Compound; Symmetry; experimental value; Method; E_form [eV per atom]
HfAs2O5; C2/c; -; r2SCAN; -2.18
CrAsO3; Pnma, no. 62; -; r²SCAN+U; -1.73
BeCo2Fe; Fm-3m, no. 225; -; r2SCAN; -0.15
CuBa2Ra2AsS3; P63/mmc, no. 194; -; r2SCAN; -1.83
Zr11Pb2N10; P-3m1, no. 164; -; r2SCAN; -1.69
AlZr2CsSiTe2; I-4m2, no. 119; -; r²SCAN+rVV10; -0.89
NaBa3BiO6; R-3c; -; PBEsol; -2.16
Co12K3Ge2As34; C2/m, no. 12; -; r2SCAN; -0.30
ZnCaAsN3; Cc, no. 9; -; HSE06; -0.33
Ba6PdCu; P-31c; -; r2SCAN; -0.15
SnCs2F4; Cmcm, no. 63; -; r2SCAN; -2.75
NaNbTe2; P21/m; -; r²SCAN+rVV10; -0.74
Ga7Sc23Pd2O48; P1, no. 1; -; HSE06; -3.10
SrAg2SiSe4; I222; -; r²SCAN+rVV10; -0.86
Ti9O2N8; C2/m, no. 12; -; r2SCAN; -2.14
Hf7N7Te3; P-6m2, no. 187; -; PBEsol; -1.50
TiGaO3F; P42/m, no. 84; -; r2SCAN; -2.87
Ti4Ta2Sn3C4; P63/mmc; -; r2SCAN; -0.72
Ta10C9; C2/m, no. 12; TaC0.90 (alloy, γ, Fm-3m): formation enthalpy -132.8 kJ/mol, or -0.7244 eV/atom (298 K); r2SCAN; -0.70
SrHPO4; P1, no. 1; SrHPO4 (phase not stated): formation enthalpy -431.3 kcal/mol (298 K); HSE06; -2.52
TlNaKCsF6; P-1, no. 2; -; HSEsol; -2.51
Ga9Cu2Ir4; P31m, no. 157; -; r2SCAN; -0.39
ScGe4Te2; P-3m1, no. 164; -; r2SCAN; -0.48
SnInRh; F-43m, no. 216; -; PBEsol; -0.36
Sn2GaNi3; P6/mmm, no. 191; -; r2SCAN; -0.24
CaSnTe2; P4/mmm; -; HSE06+D3; -1.11
TiFeSr2O6; P4/mmm, no. 123; -; r²SCAN+U; -2.84
Zr9Ta2C10O2; P-3m1; -; r2SCAN; -1.27
SnSe2; P2/m, no. 10; SnSe2 (P-3m1): formation enthalpy -124.7 kJ/mol (298 K); r²SCAN+rVV10; -0.41
NaCaHO; Cm; -; r²SCAN+rVV10; -1.76
Ag2Pt6MgNaB2; P6/mmm, no. 191; -; r2SCAN; -0.41
BaMg3GaAlGe2O10Cl2; P21; -; HSE06; -2.44